Computed values

PET-OMAD-S (machine-learned potential) predicts that ScPd₆Ga₂ (C2/m) has an energy of formation of -0.67 eV per atom.

r²SCAN gives MgBeHg₄S₆ (Cm) an energy of formation of -0.59 eV per atom.

GGA-PBEsol predicts that Fe₂PtPdNi₂ (P4/mmm) has an energy of formation of -0.03 eV per atom.

optB88-vdW gives In₄Ag₇AuBi₂Sb₂ (Cm) (remark: doubtful: it includes the strain energy of another functional's geometry) an energy of formation of 0.07 eV per atom.

SOGGA predicts that L12 NbRu₃ (remark: doubtful: it includes the strain energy of another functional's geometry) has an energy of formation of -0.12 eV per atom.

GGA-PBEsol gives CaOBr (C2/m) (remark: doubtful: it includes the strain energy of another functional's geometry) an energy of formation of -2.13 eV per atom.

optB88-vdW predicts that HfZr₄Se₇Te₃ (P3m1) (remark: doubtful: it includes the strain energy of another functional's geometry) has an energy of formation of -1.31 eV per atom.

r2SCAN+D3(BJ) gives Zr₂Ti₃RuN₆ (C2/m) an energy of formation of -1.56 eV per atom.

LDA predicts that Ca₂FeO₃Br (P4/nmm) (remark: not the ground state; doubtful: it includes the strain energy of another functional's geometry) has an energy of formation of -2.49 eV per atom.

SevenNet-l3i5 (machine-learned potential) gives VCr₂Pd (Ama2) an energy of formation of -0.03 eV per atom.

GGA-PBEsol gives CuAgAu₂In₂Al₂Te₈ (C2) an energy of formation of -0.22 eV per atom.

GGA-PBEsol gives post-perovskite MgSiO₃ an energy of formation of -2.70 eV per atom. Measurements on MgSiO3 (enstatite (orthorhombic), Pbca) find a formation enthalpy of -1545.6 kJ/mol, or -3.2037 eV/atom (298.15 K).

r²SCAN gives HfZrTa₂W₄C₈ (P1̄) an energy of formation of -0.42 eV per atom.

r²SCAN gives Sc4CN (C2/m) an energy of formation of -1.06 eV per atom.

r²SCAN predicts that Ti6In2O (Fm-3m) has an energy of formation of -0.82 eV per atom.

r²SCAN gives RuB₂ (Pmmn) an energy of formation of -0.31 eV per atom.